1. α-cristobalite SiO2(101) with 4.9 single silanols per nm², reaction O-AlMe2* + NH3 → O-AlMe(NH2)* + CH4 (co-reactant's ligand exchange; following O-H* + AlMe3 → O-AlMe2* + CH4; the grafted Al is bonded to one O and one OH of the surface), 1.63 nm² cell: transition-state theory on ωB97M-V//r2SCAN+rVV10 (remark: r2SCAN+rVV10 missed its lab check on barriers) decadic logarithm of the rate per available site in 1/s, from the gas phase over the barrier, at 1 Torr and 300 °C 1.6, decadic logarithm of the rate per available site in 1/s, from the gas phase over the barrier, at 1 Torr and 400 °C 1.7, lg(k/s⁻¹), adsorbed state → TS, at 100 °C -1.3, lg(k/s⁻¹), adsorbed state → TS, at 200 °C 1.4, lg(k/s⁻¹), adsorbed state → TS, at 300 °C 3.1, lg(k/s⁻¹), adsorbed state → TS, at 400 °C 4.3
2. H-terminated Si0.75Ge0.25(001)-(2×1) apart from the reaction site, pseudomorphically strained to Si (−1.0%), reaction Ge2H6(g) → GeH3* + GeH3* (dissociative adsorption; GeH3 goes to the Ge atom and GeH3 to the Si atom) at the two atoms of one dimer (bare Si and bare Ge), lateral cell area of 2.36 nm²: transition-state theory on HSE06-D3(BJ)//r2SCAN+rVV10 (remark: r2SCAN+rVV10 missed its lab check on barriers; one random arrangement of the alloy) decadic logarithm of the rate per available site in 1/s, from the gas phase over the barrier, at 1 Torr and 400 °C 0.8, decadic logarithm of the rate per available site in 1/s, from the gas phase over the barrier, at 1 Torr and 600 °C 1.1, decadic logarithm of the rate per available site in 1/s, from the gas phase over the barrier, at 1 Torr and 800 °C 1.3, decadic logarithm of the rate per available site in 1/s, from the gas phase over the barrier, at 1 Torr and 1000 °C 1.5, lg(k/s⁻¹), adsorbed state → TS, at 400 °C 6.5, lg(k/s⁻¹), adsorbed state → TS, at 600 °C 7.9
3. Si(100)-(2×1), with one F on each dimer atom, etch step (*O)2(*SiF)SiF + HF(g) → (*O)(*SiF)SiF2 + *OH (HF breaking the Si-O back bond; O inserted in two of its back bonds), 1.18 nm² cell: transition-state theory on r2SCAN+rVV10 (remark: this method missed its lab check on barriers) log base 10 of the number of barrier crossings per second per open site from the gas at 25 °C and 1 Torr -4.8, log base 10 of the number of barrier crossings per second per open site from the gas at 250 °C and 1 Torr -1.7, log base 10 of the number of barrier crossings per second per open site from the gas at 600 °C and 1 Torr 0.0, log₁₀[k(25 °C)/s⁻¹] for reaction from the adsorbed complex -0.8, log₁₀[k(250 °C)/s⁻¹] for reaction from the adsorbed complex 4.7, log₁₀[k(600 °C)/s⁻¹] for reaction from the adsorbed complex 7.6
4. clean InAs(110), etch step HBr(g) → Br (on 1 In) + H (on 1 As) (HBr splitting its H-Br bond, starting over In and As), A = 1.57 nm² per surface cell: transition-state theory on ωB97M-V//r2SCAN+rVV10 (remark: not checked against measurements) log10 of the rate in s⁻¹ at which a free site reacts over the barrier with the gas at 1 Torr, 25 °C 2.0, log10 of the rate in s⁻¹ at which a free site reacts over the barrier with the gas at 1 Torr, 250 °C 2.3, log10 of the rate in s⁻¹ at which a free site reacts over the barrier with the gas at 1 Torr, 600 °C 2.6, log10 of the rate coefficient in s⁻¹ for crossing the activation barrier from the adsorbed state, 25 °C 5.0, log10 of the rate coefficient in s⁻¹ for crossing the activation barrier from the adsorbed state, 250 °C 7.9, log10 of the rate coefficient in s⁻¹ for crossing the activation barrier from the adsorbed state, 600 °C 9.4
5. β-Si3N4(0001) with 6.0 NH2 and 6.0 NH per nm², etch step (*N)2Si(OH)2 + HCOOH(g) → (*N)Si(OCHO)(OH)2 + *NH (HCOOH breaking the Si-N back bond; once the site has reacted with 1 H2O; the site also has a dative bond to *NH2), 1.50 nm² cell: transition-state theory on RPBE//r2SCAN+rVV10 (remark: r2SCAN+rVV10 missed its lab check on barriers) log10 of the rate in s⁻¹ at which a free site reacts over the barrier with the gas at 1 Torr, 25 °C -50.4, log10 of the rate in s⁻¹ at which a free site reacts over the barrier with the gas at 1 Torr, 250 °C -28.6, log10 of the rate in s⁻¹ at which a free site reacts over the barrier with the gas at 1 Torr, 600 °C -16.9, log10 of the rate coefficient in s⁻¹ for crossing the activation barrier from the adsorbed state, 25 °C -43.0, log10 of the rate coefficient in s⁻¹ for crossing the activation barrier from the adsorbed state, 250 °C -19.6, log10 of the rate coefficient in s⁻¹ for crossing the activation barrier from the adsorbed state, 600 °C -7.0
6. clean Si(001)-(2×1) with one top-layer P neighbour that is not bonded to the reaction site, at the nearest like site, reaction Si2H6(g) → Si2H5* + H* (dissociative adsorption) at the two atoms of one dimer (bare Si and bare Si), lateral cell area of 2.36 nm²: transition-state theory on HSE06-D3(BJ)//r2SCAN+rVV10 (remark: r2SCAN+rVV10 missed its lab check on barriers) decadic logarithm of the rate per available site in 1/s, from the gas phase over the barrier, at 1 Torr and 600 °C 4.2, decadic logarithm of the rate per available site in 1/s, from the gas phase over the barrier, at 1 Torr and 800 °C 3.7, decadic logarithm of the rate per available site in 1/s, from the gas phase over the barrier, at 1 Torr and 1000 °C 3.4, lg(k/s⁻¹), adsorbed state → TS, at 400 °C 9.7, lg(k/s⁻¹), adsorbed state → TS, at 600 °C 10.1, lg(k/s⁻¹), adsorbed state → TS, at 800 °C 10.4
7. otherwise H-saturated Si(110), reaction SiHCl3(g) → SiHCl2* + Cl* (dissociative adsorption) at two bonded surface atoms (bare Ge and bare Ge), lateral cell area of 1.25 nm²: transition-state theory on HSE06-D3(BJ)//r2SCAN+rVV10 with a ωB97M-V cluster correction (remark: r2SCAN+rVV10 missed its lab check on barriers) decadic logarithm of the rate per available site in 1/s, from the gas phase over the barrier, at 1 Torr and 400 °C 0.2, decadic logarithm of the rate per available site in 1/s, from the gas phase over the barrier, at 1 Torr and 600 °C 0.4, decadic logarithm of the rate per available site in 1/s, from the gas phase over the barrier, at 1 Torr and 800 °C 0.6, decadic logarithm of the rate per available site in 1/s, from the gas phase over the barrier, at 1 Torr and 1000 °C 0.7, lg(k/s⁻¹), adsorbed state → TS, at 400 °C 8.0, lg(k/s⁻¹), adsorbed state → TS, at 600 °C 8.8
8. OH-terminated amorphous InGaZnO4 (6.9 OH/nm²), reaction O-Ta(NtBu)(NEt2)2* + H2O → O-Ta(NtBu)(NEt2)(OH)* + HNEt2 (co-reactant's ligand exchange; following O-H* + Ta(NtBu)(NEt2)3 → O-Ta(NtBu)(NEt2)2* + HNEt2; the grafted Ta is bonded to two O of the surface), lateral cell area of 1.16 nm²: transition-state theory on rev-vdW-DF2//r2SCAN+rVV10 (remark: r2SCAN+rVV10 missed its lab check on barriers; a higher saddle may lie on the way; one patch of a glass that a learned potential made; the reference surface relaxed to a lower form) decadic logarithm of the rate per available site in 1/s, from the gas phase over the barrier, at 1 Torr and 200 °C 3.0, decadic logarithm of the rate per available site in 1/s, from the gas phase over the barrier, at 1 Torr and 300 °C 2.8, decadic logarithm of the rate per available site in 1/s, from the gas phase over the barrier, at 1 Torr and 400 °C 2.7, lg(k/s⁻¹), adsorbed state → TS, at 100 °C 2.8, lg(k/s⁻¹), adsorbed state → TS, at 200 °C 4.9, lg(k/s⁻¹), adsorbed state → TS, at 300 °C 6.3
9. clean Ge(001)-2×1, reaction SiH3Cl(g) → SiH2Cl* + H* (dissociative adsorption) at the two atoms of one dimer (bare Ge and bare Ge), 2.56 nm² cell: transition-state theory on r2SCAN+rVV10 (remark: this method missed its lab check on barriers) decadic logarithm of the rate per available site in 1/s, from the gas phase over the barrier, at 1 Torr and 300 °C 1.2, decadic logarithm of the rate per available site in 1/s, from the gas phase over the barrier, at 1 Torr and 400 °C 1.3, decadic logarithm of the rate per available site in 1/s, from the gas phase over the barrier, at 1 Torr and 500 °C 1.4, lg(k/s⁻¹), adsorbed state → TS, at 300 °C 8.8, lg(k/s⁻¹), adsorbed state → TS, at 400 °C 9.3, lg(k/s⁻¹), adsorbed state → TS, at 500 °C 9.7
10. hydroxylated rutile-SnO2(110) carrying 4.7 terminal OH nm⁻² and 4.7 bridging OH nm⁻², reaction (O)2Sn(NMe2)2* + H2O → (O)2Sn(NMe2)(OH)* + HNMe2 (co-reactant's ligand exchange; following O-H* + Sn(NMe2)4 → O-Sn(NMe2)3* + HNMe2 and then O-H* + O-Sn(NMe2)3* → (O)2Sn(NMe2)2* + HNMe2; the grafted Sn is bonded to two O of the surface), lateral cell area of 1.29 nm²: transition-state theory on HSE06-D3(BJ)//r2SCAN+rVV10 (remark: r2SCAN+rVV10 missed its lab check on barriers; a lower path may exist; sensitive to the slab's thickness; the products lie above the transition state; the starting fragment isn't quite the equation's) decadic logarithm of the rate per available site in 1/s, from the gas phase over the barrier, at 1 Torr and 100 °C 3.6, decadic logarithm of the rate per available site in 1/s, from the gas phase over the barrier, at 1 Torr and 200 °C 3.2, decadic logarithm of the rate per available site in 1/s, from the gas phase over the barrier, at 1 Torr and 300 °C 2.9, decadic logarithm of the rate per available site in 1/s, from the gas phase over the barrier, at 1 Torr and 400 °C 2.7, lg(k/s⁻¹), adsorbed state → TS, at 100 °C 6.4, lg(k/s⁻¹), adsorbed state → TS, at 200 °C 7.8
11. fluorinated monoclinic HfO2(-111) surface at a F coverage of 18.3 nm⁻², ligand transfer F* + BCl3 → Cl* + BFCl2, which hands Cl to a top Hf atom (originally bonded to 5 F and 3 O), A = 1.31 nm² per surface cell: transition-state theory on ωB97M-V//r2SCAN+rVV10 (remark: r2SCAN+rVV10 missed its lab check on barriers; a lower path may exist; a surface atom is also pulled from its site; the starting site has a lower form; the surface is metastable, as it has a lower form) log10 of the rate in s⁻¹ at which a free site reacts over the barrier with the gas at 1 Torr, 150 °C -5.8, log10 of the rate in s⁻¹ at which a free site reacts over the barrier with the gas at 1 Torr, 250 °C -4.5, log10 of the rate in s⁻¹ at which a free site reacts over the barrier with the gas at 1 Torr, 350 °C -3.5, log10 of the rate coefficient in s⁻¹ for crossing the activation barrier from the adsorbed state, 150 °C -0.1, log10 of the rate coefficient in s⁻¹ for crossing the activation barrier from the adsorbed state, 250 °C 2.2, log10 of the rate coefficient in s⁻¹ for crossing the activation barrier from the adsorbed state, 350 °C 3.7
12. bare InP (110) surface, reaction Ga(CH3)3(g) → Ga(CH3)2* + CH3* (dissociative adsorption; Ga(CH3)2 goes to the P atom and CH3 to the In atom) at two bonded surface atoms (bare In and bare P), lateral cell size 1.47 nm²: transition-state theory on r2SCAN+rVV10 (remark: this method missed its lab check on barriers) decadic logarithm of the rate of passage over the barrier (s⁻¹ per empty site) starting from gas at 1 Torr and 700 °C 4.2, log10(k_f/s⁻¹) at 400 °C starting from the adsorbed pre-reaction complex 9.5, log10(k_f/s⁻¹) at 550 °C starting from the adsorbed pre-reaction complex 10.0, log10(k_f/s⁻¹) at 700 °C starting from the adsorbed pre-reaction complex 10.3
13. hydrogen-terminated GaN(0001) surface, reaction Ga(CH3)3(g) + H* → Ga(CH3)2* + CH4(g) (exchange with a surface group; the molecule's C atom bonds to the surface group's H atom, and the rest of the molecule stays on the surface) at a surface Ga atom, 75% H coverage of the top-layer atoms, lateral cell area 1.05 nm²: transition-state theory on HSE06-D3(BJ)//r2SCAN+rVV10 (remark: not checked against measurements; other bonds change too) decadic logarithm of the rate per available site in 1/s, from the gas phase over the barrier, at 1 Torr and 700 °C -5.2, decadic logarithm of the rate per available site in 1/s, from the gas phase over the barrier, at 1 Torr and 900 °C -4.2, decadic logarithm of the rate per available site in 1/s, from the gas phase over the barrier, at 1 Torr and 1100 °C -3.5